First-principles data

Compound	Space group	Case	Theory	Median heat-carrier MFP [nm]	Median group velocity vg of the heat carriers [km/s]	Median τ of heat-carrying phonons [ps]
Y2VO4(AsO4)	I-4m2	at 600 K	DFT-r2SCAN	14	3.5	3.9
tetragonal KYCu2O4	P4/mmm, #123	at a temperature of 300 K	DFT-r2SCAN	20	3.6	6.2
orthorhombic ordered Rb0.5Li0.5CeS2	Cmcm, #63	at a temperature of 300 K	r2SCAN+rVV10	40	2.2	15
tetragonal Mn3Pt	P-4m2, #115	at a temperature of 300 K	DFT-r2SCAN	12	2.1	5.8